Q: What does r2SCAN meta-GGA give for V4ZnGeC2 [P-6m2]?
A: The DOS at EF is 0.56 per eV per atom.

Q: What does r2SCAN meta-GGA give for CuRhNi3 [P2_1/m]?
A: The DOS at EF is 0.94 per eV per atom.

Q: What does r2SCAN meta-GGA give for ZnAg2Pd3 [Cmmm]?
A: The DOS at EF is 0.21 per eV per atom.

Task: estimate the r²SCAN+rVV10 result for Pt2La2Te [I4/mmm].
Answer: DOS at EF 0.49 per eV per atom

Task: estimate the r²SCAN+rVV10 result for YSr4Se5 [I4/m].
Answer: DOS at EF 0.26 per eV per atom

Q: What does r2SCAN meta-GGA give for Ag5CsF8 [C2/m]?
A: The DOS at EF is 0.22 per eV per atom.

Task: estimate the r2SCAN meta-GGA result for Co7Mn2Y3 [R-3m].
Answer: DOS at EF 0.60 per eV per atom

Q: What does r2SCAN meta-GGA give for Y2MgSnN [P4/mmm]?
A: The DOS at EF is 0.39 per eV per atom.